dehydrated amorphous SiO<sub>2</sub> with 1.4 free OH groups per nm² and strained, exposed Si atoms, reaction PH2(tBu) → C4H10P* + H* (by P-H scission, with the H going to the surface's O, opening one of the surface's Si-O bonds; PH2(tBu) = (tert-butyl)phosphine), lateral cell area 1.45 nm², under 10 Pa of gas by transition-state theory on ωB97M-V//r2SCAN+rVV10 (remark: r2SCAN+rVV10 missed its lab check on sticking probabilities; one patch of a glass that a learned potential made; the slab has a lower form) -> activation energy of the reaction from the adsorbed state, from the local Arrhenius slope at 250 °C 1.06 eV, log10 k<sub>fwd</sub> (k<sub>fwd</sub> in s⁻¹, adsorbed reactant) at 250 °C 2.9, log10 of the rate constant of the reverse reaction in s⁻¹ at 250 °C 1.9, log10 of the site-normalised forward rate (s⁻¹) at 250 °C, reverse step neglected 0.1